{"formula": "MnGa4", "sg": "Im-3m", "case": "+3.6% biaxial strain in the (001) plane, other dimensions held", "xc": "DFT (PBE)", "magnetic moment [μ_B/atom]": 0.0}
{"formula": "chromium(III) nitride (CrN)", "sg": "I4/mmm, no. 139", "case": "+1% uniaxial strain along [001]", "xc": "revPBE", "magnetic moment [μ_B/atom]": 0.0}
{"formula": "Au1 Co2 Sn1", "sg": "P6̄m2, no. 187", "case": "spins alternating (0001) planes", "xc": "DFT (PBE)", "magnetic moment [μ_B/atom]": 0.0}
{"formula": "Co1 Mn1 Pd3 Pt3", "sg": "Pmm2, no. 25", "case": "+6.75% shear strain between [010] and [100]", "xc": "DFT (PBE)", "magnetic moment [μ_B/atom]": 0.9}
{"formula": "Co3 O12 Rh4 Sr1", "sg": "Im3̄, no. 204", "xc": "r2SCAN meta-GGA", "magnetic moment [μ_B/atom]": 0.1}
{"formula": "Bi2 Cs1 Mn2", "sg": "I4/mmm, no. 139", "xc": "DFT (PBE)", "remark": "not the ground state", "magnetic moment [μ_B/atom]": 1.7}
{"formula": "KMgMnF6", "sg": "Imma", "xc": "r2SCAN meta-GGA", "magnetic moment [μ_B/atom]": 0.0}
{"formula": "Co1 Ni1 Si2 V2", "sg": "R3m, no. 160", "xc": "DFT (PBE)", "magnetic moment [μ_B/atom]": 0.1}